First-principles data

orthorhombic Sc3Co2Sn7 in Cmmm
functional: DFT (r2SCAN)
energy of formation: -0.20 eV per atom

hexagonal SrZn6Al4 in P-6m2
functional: DFT (r2SCAN)
width of hyperbolic range: 0.00 eV
mean interband ε2 from 800 to 2500 nm: 81

Ca8Zn2Ga in C2/m
functional: DFT (r2SCAN)
nearest neighbours (Ca–Zn): 3.02 Å
nearest neighbours (Ca–Ga): 3.18 Å

RbFeMo2O8 in P-3m1
functional: r²SCAN+U
gap slope with pressure: 20.5 meV/GPa
computed gap slope with log volume: -0.58 eV
computed least direct gap slope with log volume: -0.47 eV
log moment slope with log volume: 0.01
hydrostatic bulk modulus: 28.1 GPa

CsScO2 in I-42d
functional: hybrid DFT (HSE06)
computed band gap: 5.23 eV

RbScTi2O6 in C2/c
functional: DFT (r2SCAN)
distance to the next valence band: 0.00 eV

orthorhombic Ca2CmO4 in Pbam
functional: r²SCAN shifted to the HSE06 gap
computed onset above band gap: 0.14 eV
onset of direct absorption at 10 per μm: 2.28 eV
direct absorption at 589 nm: 7.7 per μm
efficiency of an ideal solar cell 0.5 μm thick by direct absorption: 21.7 %

tetragonal Hf4CuGe in I422
functional: DFT (r2SCAN)
bulk modulus: 132 GPa